Simulation summary

With r2SCAN+rVV10, we obtain for C3H7BaN3O3S3 (#14) an energy of formation of -0.73 eV/atom.

Calculations on nickel phosphate (#64) with r2SCAN+U yield an energy of formation of -1.97 eV/atom.

With r2SCAN+rVV10, we obtain for AgClO4·H2O (#61) an energy of formation of -0.42 eV/atom.

Calculations on Ag1 Ga7 La2 (#99) with r²SCAN yield an energy of formation of -0.56 eV/atom.

With r²SCAN, we obtain for Mn1 Pt12 Y3 (#123) an energy of formation of -0.91 eV/atom.

Calculations on EuRh2 (Fd-3m) with r²SCAN yield an energy of formation of -0.50 eV/atom.

With r²SCAN, we obtain for Mn1 Rh5 Ti4 (#123) an energy of formation of -0.77 eV/atom.

With r2SCAN+rVV10, we obtain for Ag5NpCl12 (P-1) an energy of formation of -1.04 eV/atom.

Calculations on Al2 Ir1 Pd1 (#123) with r²SCAN yield an energy of formation of -0.93 eV/atom.

Calculations on Au2 Na1 Te2 Tl1 (#164) with r2SCAN+rVV10 yield an energy of formation of -0.38 eV/atom.

With r2SCAN+rVV10, we obtain for C8H22Br2Si3 (C2/c) an energy of formation of -0.19 eV/atom.

Calculations on Pb5TeO8 (P21/c) with r²SCAN yield an energy of formation of -1.27 eV/atom.